crystal; symmetry; case; theory; remark; result; lab value
MgV2O4; R3m; Au substituting for Mg (4-fold site), 1 in 4; PBEsol; -; energy of substitution 5.65 eV; -
Cu6As2PS7; P1; close pair; HSE06; doubtful: it includes the strain energy of another functional's geometry; E(pair) − E(isolated defects) -0.411 eV; -
PtNi2Cu3Al6; Fmm2; Pb substituting for Al (next to 6 Al, 2 Cu, 4 Ni and 2 Pt), 1 in 12; r²SCAN; -; "a-axis length 5.989 Å; lattice parameter b 6.014 Å; unit-cell parameter c 17.74 Å; ⟨d_NN⟩ (dopant site, 14-fold coordination) 2.862 Å; change in cell volume per atom 4.194 %"; -
ordered Sn0.5Ge0.5Se0.625Te0.375; Pm, monoclinic; free-standing 2D crystal, 2 monolayers; rev-vdW-DF2; doubtful; ionization energy 4.42 eV; -
UPS; P4/nmm, tetragonal; -; LDA; -; "average DOS within approximately ±0.2 eV of the Fermi level 1.778 states/eV per atom; spin polarisation near the Fermi level 55.26 %; maximum spin magnetic moment on a single atom 1.661 Bohr magnetons"; ordered moment 1.6 μB (ZrSiS type, for U)
HfPt3Pd4; Immm; (010) surface, 9.9 Å film; LDA; doubtful: it includes the strain energy of another functional's geometry; surface energy σ 2.51 J m⁻²; -
Hf2CrN3; I4/mmm, tetragonal; -; PET-OMat-S (machine-learned potential); -; minimum optical phonon frequency ω_min at the Γ point (imaginary modes negative) 106.8 1/cm; -
ScPt2Zn2Ga2; R-3m, rhombohedral; -; PBEsol; without LO-TO splitting; highest-frequency Γ mode without LO–TO splitting 286 1/cm; -
MnCoB2; Pmc2_1, orthorhombic; neutral missing B atom (site 1 of 2), 32-atom cell, chemical potentials of the pure elements; PET-OMat-S (machine-learned potential); -; formation enthalpy 1.26 eV; -
Y7Rh3; P63mc; Lu substituting for Y (site 1 of 3), 1 in 28; r2SCAN+SOC; -; energy of substitution -0.12 eV; -
ordered PbS0.4Se0.2Te0.4(010) surface; Imm2, orthorhombic; 9.3 Å thin film; revTPSS; -; electron affinity 3.64 eV; -
Hf3SSeTe4; P3m1, trigonal; neutral missing Hf atom (next to 3 S), 36-atom cell, chemical potentials of the pure elements; OFR2; doubtful: it includes the strain energy of another functional's geometry; formation enthalpy 4.77 eV; -
SnBiSbTe4; -; free-standing 2D crystal; r²SCAN; -; electron affinity 4.25 eV; -
Mg4Pt2GaSi; P-6m2; (11-20) surface, 8.6 Å film; r²SCAN; -; work function 4.22 eV; -
MgRhIn2; Cmcm, orthorhombic; -; PBEsol; -; Debye characteristic temperature from elastic data 191.5 K; -
HfN; P63/mmc; (10-10) surface, 8.1 Å film; r2SCAN+D3(BJ); -; work function 3.93 eV; HfN (Fm-3m): work function 3.7 eV
rock-salt americium phosphide(001) surface; -; 16.8 Å thin film; LDA; -; net magnetization 3.00 μB/atom; -
ordered In0.3Ga0.5Al0.2P0.6As0.4; C2, monoclinic; -; SG4; -; electron effective mass 0.09 m_0; -
LaPdHg(10-10) surface; P-62m, hexagonal; 20.0 Å thin film; r2SCAN+D3(BJ)-ATM; -; work function 3.11 eV; -
Hf4RuZn3(110) surface; P4/mmm, tetragonal; 6.9 Å thin film; PBEsol; -; surface energy σ 1.97 J m⁻²; -
MgLaSn2; I-42m; Cd substituting for Mg, 1 in 8; BLYP; -; average DOS within approximately ±0.4 eV of the Fermi level 0.339 states/eV per atom; -
ordered In0.8Ga0.2P0.8As0.2; I-4m2, tetragonal; -; HSE06; -; "calculated largest gap near E_F 1.214 eV; calculated occupied-unoccupied gap 1.214 eV"; -
Cs2HOCl; -; thin film exposing the (010) face, ca. 9 Å thick, in the ordered crystal's own setting; PBEsol; -; ionization energy 4.64 eV; -
RuRhNiAl3; P4mm, tetragonal; Pb-on-Al substitution (next to 6 Al, 4 Ni and 4 Ru), doped with 16.7% lead; r²SCAN; -; average DOS within approximately ±0.4 eV of the Fermi level 0.341 states/eV per atom; -